Simulation summary

layered hexagonal GaN co-doped with 8.33 cat% Ca and 8.33 cat% Hf, held flat, lattice-matched in plane to wurtzite (0001), biaxially strained by 0%, one SQS supercell (Ga40Ca4Hf4N48); LDA (remark: not checked against measurements); lattice constant a: 3.235 Å; c-axis lattice constant: 4.940 Å
polar orthorhombic (Pca21) Hf0.5Zr0.5O2 with Sc on 3.12% of the cation sites and H on 1.56% of the anion sites, stress-free, one quasi-random Zr16Hf15ScO63H cell; r2SCAN+rVV10 (remark: not checked against measurements); lattice constant a: 5.245 Å; unit-cell dimension along the b axis: 5.039 Å; c-axis lattice constant: 5.065 Å
magnesium and hafnium co-doped zinc blende Al0.75Sc0.25N, 8.33 at.% Mg and 8.33 at.% Hf on the cation sublattice, zero stress, one Al28Sc12Hf4Mg4N48 special quasirandom structure (SQS); r²SCAN (remark: not checked against measurements); lattice constant a: 4.572 Å
ZrO2:(Mg,Ta) in the polar Pca2₁ phase, on 6.25% and 12.5% of cation sites respectively, zero stress, one Zr26Ta4Mg2O64 special quasirandom structure (SQS); GGA-PBEsol (remark: not checked against measurements); lattice constant a: 5.241 Å; unit-cell dimension along the b axis: 5.020 Å; c-axis lattice constant: 5.050 Å
layered hexagonal AlN co-doped with 16.7 cat% Ca and 16.7 cat% Sn, held flat, zero stress, one Al32Ca8Sn8N48 special quasirandom structure (SQS); r²SCAN (remark: not checked against measurements); lattice constant a: 3.471 Å; c-axis lattice constant: 4.433 Å
strontium and titanium co-doped zinc blende AlN, 12.5 at.% Sr and 12.5 at.% Ti on the cation sublattice, zero stress, one Al36Sr6Ti6N48 special quasirandom structure (SQS); GGA-PBEsol (remark: not checked against measurements); lattice constant a: 4.537 Å
zinc and tin co-doped GaN, rocksalt phase, at 25% and 25% of the cation sites, respectively, zero stress, one Ga24Zn12Sn12N48 special quasirandom structure (SQS); GGA-PBEsol (remark: not checked against measurements); lattice constant a: 4.405 Å
layered hexagonal GaN co-doped with 8.33 cat% Zn and 8.33 cat% Ge, held flat, zero stress, one Ga40Zn4Ge4N48 special quasirandom structure (SQS); GGA-PBEsol (remark: not checked against measurements); lattice constant a: 3.309 Å; c-axis lattice constant: 4.716 Å
ZnO constrained to the flat-layered hexagonal structure and containing 4.17% Na on a cation basis plus compensating V_O on 2.08% of the O sublattice, zero stress, one Zn46Na2O47 special quasirandom structure (SQS); LDA (remark: not checked against measurements); lattice constant a: 3.391 Å; c-axis lattice constant: 4.402 Å
sodium and gallium co-doped zinc blende ZnO, 4.17 at.% Na and 4.17 at.% Ga on the cation sublattice, zero stress, one Zn44Na2Ga2O48 special quasirandom structure (SQS); r2SCAN+rVV10 (remark: not checked against measurements); lattice constant a: 4.553 Å
B3 (zinc blende) Al0.75Sc0.25N substitutionally doped with 2.08 cation% Hf and 2.08 anion% C, zero stress, one Al35Sc12HfCN47 special quasirandom structure (SQS); LDA (remark: not checked against measurements); lattice constant a: 4.473 Å
perovskite CaTiO3 with 2 Na for Ca and 1 O vacancy in 8 formula units, lowest arrangement found, stress-free, space group P1, pseudocubic axes a ≤ b ≤ c; GGA-PBEsol (remark: not checked against measurements); a: 3.787 Å; length of lattice vector b: 3.810 Å; c lattice parameter: 3.839 Å; cell volume per formula unit: 55.38 Å^3
Y/P co-substituted rutile TiO2 (1 Y and 1 P per 16 f.u., each replacing one Ti), lowest-energy arrangement identified, zero stress, space group P1, ideal rutile cell setting with a ≤ b; GGA-PBEsol (remark: not checked against measurements; the rutile cell can't hold a distortion that may lower it); a: 4.645 Å; length of lattice vector b: 4.667 Å; c lattice parameter: 2.963 Å; cell volume per formula unit: 32.10 Å^3; largest departure of a unit-cell angle from 90°: 0.7 deg
zinc blende AlN with Ca on 25% of the cation sites and Ge on 25% of the cation sites, stress-free, one quasi-random Al24Ca12Ge12N48 cell; GGA-PBEsol (remark: not checked against measurements); lattice constant a: 4.599 Å
perovskite (BaZrO3)_8 containing 1 substitutional Cd at Ba positions, relaxed to zero stress, space group Pm, pseudocubic lattice a ≤ b ≤ c; r2SCAN+rVV10 (remark: not checked against measurements); a: 4.170 Å; length of lattice vector b: 4.179 Å; c lattice parameter: 4.183 Å; cell volume per formula unit: 72.89 Å^3; average cation–anion–cation bond angle between linked octahedra: 166.7 deg; largest departure of a unit-cell angle from 90°: 0.3 deg
vacancy-compensated Nd-doped Pca2₁ ZrO2, Nd on 6.25% of cation sites and vacancies on 1.56% of O sites, (111) film, biaxial strain ε = -2%, one quasi-random cation arrangement in a Zr30Nd2O63 cell; LDA (remark: not checked against measurements); lattice constant a: 5.166 Å; unit-cell dimension along the b axis: 5.034 Å; c-axis lattice constant: 5.066 Å
anatase TiO2 with 1 In for Ti and 1 Cl for O in 16 formula units, lowest arrangement found, stress-free, space group Pm, the ideal anatase cell's axes a ≤ b; GGA-PBEsol (remark: not checked against measurements); a: 3.769 Å; length of lattice vector b: 3.857 Å; c lattice parameter: 9.661 Å; cell volume per formula unit: 35.11 Å^3; largest departure of a unit-cell angle from 90°: 0.2 deg
layered hexagonal AlN co-doped with 12.5 cat% Ga and 12.5 cat% La, held flat, zero stress, one Al36Ga6La6N48 special quasirandom structure (SQS); r2SCAN+rVV10 (remark: not checked against measurements); lattice constant a: 3.398 Å; c-axis lattice constant: 4.508 Å
wz-Zn0.67Mg0.33O with Si and compensating vacancies on 2.08% and 2.08% of the cation lattice sites, respectively, zero stress, one Zn30Mg16SiO48 special quasirandom structure (SQS); LDA (remark: not checked against measurements); lattice constant a: 3.204 Å; c-axis lattice constant: 5.107 Å
layered hexagonal (held flat) AlN with Ca on 16.7% of the cation sites and Si on 16.7% of the cation sites, clamped to the wurtzite phase's (0001) plane at -2% biaxial strain, one quasi-random Al32Ca8Si8N48 cell; GGA-PBEsol (remark: not checked against measurements); lattice constant a: 3.124 Å; c-axis lattice constant: 5.140 Å
BaZrO3 (Pm-3m), cubic perovskite structure; RPBE; a: 4.261 Å
layered hexagonal AlN co-doped with 8.33 cat% Zn and 8.33 cat% Zr, held flat, lattice-matched in plane to wurtzite (0001), biaxially strained by +3%, one SQS supercell (Al40Zn4Zr4N48); GGA-PBEsol (remark: not checked against measurements); lattice constant a: 3.267 Å; c-axis lattice constant: 4.378 Å
anatase TiO2 with 1 Lu for Ti and 1 Ta for Ti in 16 formula units, lowest arrangement found, stress-free, space group Pm, the ideal anatase cell's axes a ≤ b; LDA (remark: not checked against measurements); a: 3.763 Å; length of lattice vector b: 3.773 Å; c lattice parameter: 9.612 Å; cell volume per formula unit: 34.12 Å^3
superlattice of alternating (110) layers of perovskite SrTiO3 and SrHfO3, (2,2) stacking, σ = 0, Pc, pseudocubic setting, a ≤ b; LDA (remark: not checked against measurements); a: 3.944 Å; length of lattice vector b: 3.944 Å; c lattice parameter: 3.980 Å; cell volume per formula unit: 61.90 Å^3; average cation–anion–cation bond angle between linked octahedra: 160.9 deg
beryllium and silicon co-doped AlN, rocksalt phase, at 8.33% and 8.33% of the cation sites, respectively, zero stress, one Al40Be4Si4N48 special quasirandom structure (SQS); GGA-PBEsol (remark: not checked against measurements); lattice constant a: 4.015 Å
orthorhombic LiRh3 (#44); RPBE; a: 2.6949 Å; length of lattice vector b: 8.7137 Å; c lattice constant: 4.7216 Å
Pca2₁ Hf0.5Zr0.5O2 with 12.5% Ti on the cation sites, (001) film, biaxial strain ε = -2%, one quasi-random cation arrangement in a Hf14Zr14Ti4O64 cell; LDA (remark: not checked against measurements); lattice constant a: 5.068 Å; unit-cell dimension along the b axis: 4.854 Å; c-axis lattice constant: 5.053 Å
zinc blende GaN with Ca on 4.17% of the cation sites and Sn on 4.17% of the cation sites, stress-free, one quasi-random Ga44Ca2Sn2N48 cell; LDA (remark: not checked against measurements); lattice constant a: 4.504 Å
wurtzite-structure GaN containing 12.5 at.% magnesium and 4.17 at.% tungsten relative to total cations, zero stress, one Ga40Mg6W2N48 special quasirandom structure (SQS); r2SCAN+rVV10 (remark: not checked against measurements); lattice constant a: 3.215 Å; c-axis lattice constant: 5.191 Å
layered hexagonal Al0.67Sc0.33N (flatness imposed) with an P content of 2.08% on the anion sublattice, zero stress, one Al32Sc16PN47 special quasirandom structure (SQS); LDA (remark: not checked against measurements); lattice constant a: 3.417 Å; c-axis lattice constant: 4.279 Å
layered hexagonal AlN co-doped with 8.33 cat% Mg and 8.33 cat% Ge, held flat, zero stress, one Al40Mg4Ge4N48 special quasirandom structure (SQS); LDA (remark: not checked against measurements); lattice constant a: 3.296 Å; c-axis lattice constant: 4.147 Å
layered hexagonal AlN co-doped with 8.33 cat% Mg and 8.33 cat% Zr, held flat, lattice-matched in plane to wurtzite (0001), biaxially strained by -1%, one SQS supercell (Al40Mg4Zr4N48); LDA (remark: not checked against measurements); lattice constant a: 3.126 Å; c-axis lattice constant: 4.484 Å